Simulation summary

Task: estimate the rev-vdW-DF2 result for a single In adatom on diamond(111):H with every top C atom bearing one H (remark: the same calculation in r2SCAN+rVV10 missed its lab check on metal adatoms).
Answer: adsorption energy from the free atom (negative if bound) -0.285 eV

Task: estimate the DFT-PBEsol result for H/Al(100) (single adatom) (remark: not checked against measurements).
Answer: adsorption energy from the free atom (negative if bound) -2.334 eV

Task: estimate the rev-vdW-DF2 result for one copper atom adsorbed on a 1T-phase PtS₂ monolayer (remark: the same calculation in r2SCAN+rVV10 missed its lab check on metal adatoms).
Answer: adsorption energy from the free atom (negative if bound) -1.906 eV

Q: What does r²SCAN+rVV10 give for Fe/Au(111) (single adatom) (remark: this method missed its lab check on metal adatoms)?
A: The adsorption energy from the free atom (negative if bound) is -3.127 eV.